DFT results

crystal & symmetry & case & method & remark & result \\
\hline
CuAg7 & I4/mmm & - & SevenNet-0 (machine-learned potential) & doubtful & G_VRH 16.77 GPa; modulus of elasticity (Hill average) 47.48 GPa; elastic modulus C11 107.9 GPa; elastic modulus C12 85.89 GPa; elastic modulus C44 22.27 GPa; highest zone-center phonon frequency of the computed cell 172.8 cm⁻¹ \\
Fe9Al2Pt & P-3m1 & lattice parameters set to Fe9Al2In values & PET-OMat-S (machine-learned potential) & - & G_VRH 36.22 GPa; modulus of elasticity (Hill average) 99.43 GPa; elastic modulus C11 220.3 GPa; elastic modulus C12 101.9 GPa; elastic modulus C13 71.56 GPa; elastic modulus C33 240.9 GPa \\
Rh4AgCu & Amm2 & lattice parameters set to Co4AgCu values & PET-OMat-S (machine-learned potential) & - & G_VRH 120.2 GPa; modulus of elasticity (Hill average) 329.6 GPa; Poisson's ratio (Voigt–Reuss–Hill average) 0.371; longitudinal sound velocity v_l (polycrystalline) 6.659 km s⁻¹; speed of sound (shear waves, polycrystal) 3.016 km s⁻¹; Debye characteristic temperature from elastic data 439.7 K \\
Zr7C3N4 & R-3m & - & PET-MAD-S 1.6 (machine-learned potential) & - & G_VRH 148.5 GPa; modulus of elasticity (Hill average) 362.2 GPa; elastic modulus C11 408.6 GPa; elastic modulus C12 112.9 GPa; elastic modulus C13 129.5 GPa; elastic modulus C33 377.6 GPa \\
NaBaVF6 & P312 & - & SevenNet-l3i5 (machine-learned potential) & - & G_VRH 17.01 GPa; modulus of elasticity (Hill average) 45.29 GPa; elastic modulus C11 66.25 GPa; elastic modulus C12 36.12 GPa; elastic modulus C13 36.15 GPa; elastic modulus C33 55.63 GPa \\
CrTa4NbB6 & P2/m & - & MACE-MPA-0 (machine-learned potential) & - & G_VRH 180.4 GPa; modulus of elasticity (Hill average) 449.7 GPa; Poisson's ratio (Voigt–Reuss–Hill average) 0.247; longitudinal sound velocity v_l (polycrystalline) 6.950 km s⁻¹; speed of sound (shear waves, polycrystal) 4.030 km s⁻¹; Debye characteristic temperature from elastic data 587.7 K \\
CsAuC2 & P42/mmc & - & BLYP+D3(BJ) & - & G_VRH 13.58 GPa; modulus of elasticity (Hill average) 35.81 GPa; elastic modulus C11 187.8 GPa; elastic modulus C12 4.35 GPa; elastic modulus C13 8.08 GPa \\
CaScPd2As2 & P-3m1 & - & PET-OMat-S (machine-learned potential) & - & G_VRH 28.02 GPa; modulus of elasticity (Hill average) 75.36 GPa; elastic modulus C11 148.5 GPa; elastic modulus C12 77.37 GPa; elastic modulus C13 58.62 GPa; elastic modulus C33 84.83 GPa \\
CaSiOSe2 & P212121 & - & GGA-PBEsol & - & G_VRH 23.41 GPa; modulus of elasticity (Hill average) 55.72 GPa; Poisson's ratio (Voigt–Reuss–Hill average) 0.190; longitudinal sound velocity v_l (polycrystalline) 4.035 km s⁻¹; speed of sound (shear waves, polycrystal) 2.496 km s⁻¹ \\
LN-type ZnTiO3 & - & - & PET-OMat-S (machine-learned potential) & - & G_VRH 63.18 GPa; modulus of elasticity (Hill average) 168.2 GPa; elastic modulus C11 287.3 GPa; elastic modulus C12 150.8 GPa; elastic modulus C13 102.5 GPa; elastic modulus C33 231.6 GPa \\
Cs2MnF4 & I4/mmm & - & MACE-MPA-0 (machine-learned potential) & - & G_VRH 15.25 GPa; modulus of elasticity (Hill average) 39.80 GPa; Poisson's ratio (Voigt–Reuss–Hill average) 0.305; longitudinal sound velocity v_l (polycrystalline) 3.488 km s⁻¹; speed of sound (shear waves, polycrystal) 1.847 km s⁻¹; Debye characteristic temperature from elastic data 222.6 K \\
TiRuCoAl & Pmmm & - & PET-OMat-S (machine-learned potential) & - & G_VRH 105.1 GPa; modulus of elasticity (Hill average) 266.4 GPa; Poisson's ratio (Voigt–Reuss–Hill average) 0.267; longitudinal sound velocity v_l (polycrystalline) 6.699 km s⁻¹; speed of sound (shear waves, polycrystal) 3.777 km s⁻¹; Debye characteristic temperature from elastic data 528.9 K \\
Y4PdAl3 & Pmm2 & - & PET-OMat-S (machine-learned potential) & - & G_VRH 28.55 GPa; modulus of elasticity (Hill average) 74.42 GPa; Poisson's ratio (Voigt–Reuss–Hill average) 0.303; longitudinal sound velocity v_l (polycrystalline) 4.664 km s⁻¹; speed of sound (shear waves, polycrystal) 2.477 km s⁻¹; Debye characteristic temperature from elastic data 284.8 K \\
Ta2CoMo6 & C2/m & - & PET-OMat-S (machine-learned potential) & - & G_VRH 82.87 GPa; modulus of elasticity (Hill average) 220.7 GPa; Poisson's ratio (Voigt–Reuss–Hill average) 0.332; longitudinal sound velocity v_l (polycrystalline) 5.317 km s⁻¹; speed of sound (shear waves, polycrystal) 2.669 km s⁻¹; Debye characteristic temperature from elastic data 355.1 K \\
La2PO2 & I4/mmm & - & PET-OMat-S (machine-learned potential) & - & G_VRH 22.76 GPa; modulus of elasticity (Hill average) 61.08 GPa; elastic modulus C11 104.2 GPa; elastic modulus C12 75.74 GPa; elastic modulus C13 32.86 GPa; elastic modulus C33 97.95 GPa \\
MgPtF6 & P-31c & - & SevenNet-0 (machine-learned potential) & - & G_VRH 24.22 GPa; modulus of elasticity (Hill average) 60.12 GPa; elastic modulus C11 56.15 GPa; elastic modulus C12 20.39 GPa; elastic modulus C13 30.86 GPa; elastic modulus C33 84.12 GPa \\
Mn2Co3Si & P63/mmc & lattice parameters set to Ti2Co3Si values & MACE-MPA-0 (machine-learned potential) & - & G_VRH 68.34 GPa; modulus of elasticity (Hill average) 173.6 GPa; elastic modulus C11 228.2 GPa; elastic modulus C12 77.73 GPa; elastic modulus C13 76.53 GPa; elastic modulus C33 216.5 GPa \\
Cd4Zn2S3Te3 & P3m1 & - & GGA-PBEsol & - & G_VRH 17.94 GPa; modulus of elasticity (Hill average) 48.36 GPa; elastic modulus C11 82.59 GPa; elastic modulus C12 39.98 GPa; elastic modulus C13 35.40 GPa; elastic modulus C33 90.56 GPa \\
Al3Se2S & Immm & - & PET-MAD-S 1.6 (machine-learned potential) & - & G_VRH 36.38 GPa; modulus of elasticity (Hill average) 92.22 GPa; Poisson's ratio (Voigt–Reuss–Hill average) 0.267; longitudinal sound velocity v_l (polycrystalline) 5.349 km s⁻¹; speed of sound (shear waves, polycrystal) 3.014 km s⁻¹; Debye characteristic temperature from elastic data 375.9 K \\
La3Se2S & Immm & - & MACE-MPA-0 (machine-learned potential) & - & G_VRH 34.47 GPa; modulus of elasticity (Hill average) 89.08 GPa; Poisson's ratio (Voigt–Reuss–Hill average) 0.292; longitudinal sound velocity v_l (polycrystalline) 4.373 km s⁻¹; speed of sound (shear waves, polycrystal) 2.369 km s⁻¹; Debye characteristic temperature from elastic data 261.3 K \\
Ti5Co4Pt & P4/mmm & - & SevenNet-0 (machine-learned potential) & - & G_VRH 20.38 GPa; modulus of elasticity (Hill average) 58.70 GPa; elastic modulus C11 173.0 GPa; elastic modulus C12 160.5 GPa; elastic modulus C13 157.9 GPa; elastic modulus C33 173.7 GPa \\
Ni5Al6 & Immm & - & PET-OMat-S (machine-learned potential) & - & G_VRH 70.98 GPa; modulus of elasticity (Hill average) 182.4 GPa; Poisson's ratio (Voigt–Reuss–Hill average) 0.285; longitudinal sound velocity v_l (polycrystalline) 6.627 km s⁻¹; speed of sound (shear waves, polycrystal) 3.635 km s⁻¹; Debye characteristic temperature from elastic data 515.8 K \\
WPt5 & P4/mmm & - & MACE-MPA-0 (machine-learned potential) & - & G_VRH 71.84 GPa; modulus of elasticity (Hill average) 197.4 GPa; elastic modulus C11 384.2 GPa; elastic modulus C12 189.4 GPa; elastic modulus C13 215.8 GPa; elastic modulus C33 338.4 GPa \\
RbMgAgTe2 & I-4m2 & - & PET-MAD-S 1.6 (machine-learned potential) & - & G_VRH 10.69 GPa; modulus of elasticity (Hill average) 27.61 GPa; elastic modulus C11 48.70 GPa; elastic modulus C12 7.53 GPa; elastic modulus C13 12.33 GPa; elastic modulus C33 36.88 GPa \\